a-InGaZnO4 (low density, 5.24 g/cc), O atom (bonded to 2 In and 1 Zn; 3.46 Å from the defect) at an O vacancy (charge +2; the missing O was bonded to 2 Ga and 1 Zn; nearest metals Zn at 2.3 Å, Ga at 2.5 Å, Ga at 2.7 Å, In at 3.3 Å and Ga at 3.8 Å)
functional: r2SCAN
remark: such values missed their lab check; a learned potential made the glass; includes a lasting rearrangement of the glass
electric quadrupole coupling constant C_Q of the O-17 nucleus: 3.85 MHz
electric-field-gradient (EFG) asymmetry η: 0.66